{"formula": "unmodified ruthenium (101̄0)", "case": "ordered monolayer of the carboxylic acid C13H26O2 (R-COOH → RCOO* + ½ H2, R = dodecyl)", "xc": "optB88-vdW on rev-vdW-DF2 geometries", "remark": "this kind of calculation missed its lab check", "grafting density that minimizes the energy per molecule (candidates 3.49 and 4.36) [molecules/nm²]": 4.36}
{"formula": "uncovered (110) surface of SnO₂ with the rutile structure", "case": "ordered monolayer of the carboxylic acid C7HF5O2 (R-COOH → RCOO* + H*, R = pentafluorophenyl, H* on a surface anion)", "xc": "rev-vdW-DF2", "remark": "this kind of calculation missed its lab check; sensitive to the slab's thickness", "most stable coverage by energy per molecule (among 1.86, 2.33 and 3.11) [molecules/nm²]": 1.86}
{"formula": "bare Ir(111)", "case": "ordered monolayer of the amine C6H7N (R-NH2 → RNH2*, R = phenyl)", "xc": "r²SCAN+rVV10 on rev-vdW-DF2 geometries", "remark": "this kind of calculation missed its lab check; at one density or more, not every molecule is bonded to the surface", "most stable coverage by energy per molecule (among 3.93, 4.49 and 5.24) [molecules/nm²]": 3.93}
{"formula": "uncoated θ-TaN(0001) whose outermost layer is Ta", "case": "ordered monolayer of the amine C10H6F17N (R-NH2 → RNH2*, R = 1H,1H,2H,2H-perfluorodecyl)", "xc": "r²SCAN+rVV10 on rev-vdW-DF2 geometries", "remark": "this kind of calculation missed its lab check", "most stable coverage by energy per molecule (among 2.69, 3.36 and 3.84) [molecules/nm²]": 3.36}
{"formula": "unmodified aluminum (111)", "case": "ordered monolayer of the amine C6H7N (R-NH2 → RNH2*, R = phenyl)", "xc": "rev-vdW-DF2", "remark": "this kind of calculation missed its lab check; at one density or more, not every molecule is bonded to the surface", "most stable coverage by energy per molecule (among 3.63, 4.15 and 4.84) [molecules/nm²]": 4.15}
{"formula": "adsorbate-free monoclinic ZrO₂(1̄11) surface", "case": "ordered monolayer of the phosphonic acid C6H6F9O3P (R-PO(OH)2 → RPO3H* + H*, R = 1H,1H,2H,2H-perfluorohexyl, H* on a surface anion)", "xc": "rev-vdW-DF2", "remark": "this kind of calculation missed its lab check; at one density or more, protons moved, so the layer isn't quite the equation's product", "grafting density that minimizes the energy per molecule (candidates 2.25 and 3.38) [molecules/nm²]": 2.25}
{"formula": "unmodified palladium (111)", "case": "ordered monolayer of the carboxylic acid C7H6O2 (R-COOH → RCOO* + ½ H2, R = phenyl)", "xc": "optB88-vdW on rev-vdW-DF2 geometries", "remark": "this kind of calculation missed its lab check; r2SCAN+rVV10's magnetism here may be an artefact; at one density or more, without spin, though the layer may be magnetic", "most stable coverage by energy per molecule (among 3.81, 4.36 and 5.09) [molecules/nm²]": 5.09}
{"formula": "bare Au(111)", "case": "ordered monolayer of the carboxylic acid C13H10O2 (R-COOH → RCOO* + ½ H2, R = biphenyl-4-yl)", "xc": "r²SCAN+rVV10 on rev-vdW-DF2 geometries", "remark": "this kind of calculation missed its lab check; without the herringbone reconstruction", "most stable coverage by energy per molecule (among 3.43, 3.92 and 4.58) [molecules/nm²]": 4.58}
{"formula": "bare Ag(111)", "case": "ordered monolayer of the carboxylic acid C7H6O2 (R-COOH → RCOO* + ½ H2, R = phenyl)", "xc": "BEEF-vdW on rev-vdW-DF2 geometries", "remark": "this kind of calculation missed its lab check", "most stable coverage by energy per molecule (among 3.47, 3.97 and 4.63) [molecules/nm²]": 4.63}
{"formula": "bare tetragonal SrTiO3(001), TiO2-ended", "case": "ordered monolayer of the carboxylic acid C19H38O2 (R-COOH → RCOO* + H*, R = octadecyl, H* on a surface anion)", "xc": "optB88-vdW on rev-vdW-DF2 geometries", "remark": "this kind of calculation missed its lab check", "grafting density that minimizes the energy per molecule (candidates 3.3 and 4.95) [molecules/nm²]": 3.30}
{"formula": "unmodified TiC (100) surface", "case": "ordered monolayer of the carboxylic acid C7H6O2 (R-COOH → RCOO* + ½ H2, R = phenyl)", "xc": "rev-vdW-DF2", "remark": "this kind of calculation missed its lab check", "most stable coverage by energy per molecule (among 3.06, 3.57 and 4.29) [molecules/nm²]": 4.29}
{"formula": "unmodified cobalt (0001)", "case": "ordered monolayer of the phosphonic acid C10H6F17O3P (R-PO(OH)2 → RPO3* + H2, R = 1H,1H,2H,2H-perfluorodecyl)", "xc": "BEEF-vdW on rev-vdW-DF2 geometries", "remark": "this kind of calculation missed its lab check", "most stable coverage by energy per molecule (among 2.72, 3.17 and 3.81) [molecules/nm²]": 2.72}